Q: What does r2SCAN+U give for Sr$_{3}$NiScO$_{6}$ (C2/c) (remark: without LO-TO splitting)?
A: The top optical phonon is 592 cm⁻¹.

Task: estimate the r2SCAN result for Li$_{4}$Al$_{3}$Ge$_{3}$O$_{12}$Cl (P$\bar{4}$3n) (remark: without LO-TO splitting).
Answer: top optical phonon 908 cm⁻¹

Task: estimate the r2SCAN+U result for SrYCoO$_{4}$ (Aem2) (remark: has imaginary modes; without LO-TO splitting).
Answer: top optical phonon 791 cm⁻¹

Q: What does r2SCAN give for MnRh$_{2}$Se$_{4}$ (Fd$\bar{3}$m) (remark: without LO-TO splitting)?
A: The top optical phonon is 255 cm⁻¹.

Task: estimate the r2SCAN result for NaSr$_{3}$TaO$_{6}$ (R$\bar{3}$c) (remark: without LO-TO splitting).
Answer: top optical phonon 724 cm⁻¹

Q: What does r2SCAN give for TiS (P$\bar{6}$m2) (remark: without LO-TO splitting)?
A: The top optical phonon is 377 cm⁻¹.

Q: What does r2SCAN+U+rVV10 give for FeBr$_{2}$·4H$_{2}$O (P2$_{1}$/c) (remark: without LO-TO splitting)?
A: The top optical phonon is 3597 cm⁻¹.

Q: What does r2SCAN+rVV10 give for Rb$_{6}$OTe$_{2}$ (P$\bar{3}$m1) (remark: without LO-TO splitting)?
A: The top optical phonon is 270 cm⁻¹.

Q: What does r2SCAN+U give for Sr$_{3}$YFeO$_{6}$ (R$\bar{3}$c) (remark: without LO-TO splitting)?
A: The top optical phonon is 576 cm⁻¹.

Task: estimate the r2SCAN result for RhAs2 (P21/c) (remark: without LO-TO splitting).
Answer: top optical phonon 295 cm⁻¹

Task: estimate the r2SCAN result for La$_{4}$O$_{4}$Se$_{3}$ (Amm2) (remark: without LO-TO splitting).
Answer: top optical phonon 471 cm⁻¹

Task: estimate the r2SCAN result for L10 CoNi (remark: without LO-TO splitting).
Answer: top optical phonon 276 cm⁻¹

Q: What does r2SCAN+rVV10 give for Ca$_{2}$BiF (P2$_{1}$/c) (remark: without LO-TO splitting)?
A: The top optical phonon is 369 cm⁻¹.

Q: What does r2SCAN give for PtInF$_{6}$ (P$\bar{1}$) (remark: without LO-TO splitting)?
A: The top optical phonon is 596 cm⁻¹.

Q: What does r2SCAN+U give for MgCrSi$_{4}$O$_{10}$ (P4/ncc) (remark: has imaginary modes; without LO-TO splitting)?
A: The top optical phonon is 1292 cm⁻¹.

Q: What does r2SCAN+rVV10 give for tetragonal BiOBr (P4/nmm) (remark: without LO-TO splitting)?
A: The top optical phonon is 472 cm⁻¹.

Task: estimate the r2SCAN result for ZnH$_{4}$C$_{4}$O$_{4}$ (C2) (remark: without LO-TO splitting).
Answer: top optical phonon 3106 cm⁻¹

Task: estimate the r2SCAN result for BaNiN$_{3}$ (C2/m) (remark: without LO-TO splitting).
Answer: top optical phonon 2002 cm⁻¹

Q: What does r2SCAN give for SrLa$_{3}$V$_{4}$O$_{16}$ (P$\bar{4}$m2) (remark: without LO-TO splitting)?
A: The top optical phonon is 881 cm⁻¹.

Q: What does r2SCAN give for LaIr$_{2}$As$_{2}$ (P4/nmm) (remark: without LO-TO splitting)?
A: The top optical phonon is 263 cm⁻¹.

Task: estimate the r2SCAN result for Er2SiO4S (Cmce) (remark: without LO-TO splitting).
Answer: top optical phonon 991 cm⁻¹

Task: estimate the r2SCAN+U result for Mg$_{2}$CrF$_{6}$ (P4$_{2}$/mnm) (remark: has imaginary modes; without LO-TO splitting).
Answer: top optical phonon 553 cm⁻¹

Task: estimate the r2SCAN result for Li$_{4}$RhSbO$_{6}$ (C2) (remark: without LO-TO splitting).
Answer: top optical phonon 622 cm⁻¹

Q: What does r2SCAN+U give for breathing pyrochlore CuInCr$_{4}$Se$_{8}$ (remark: without LO-TO splitting)?
A: The top optical phonon is 292 cm⁻¹.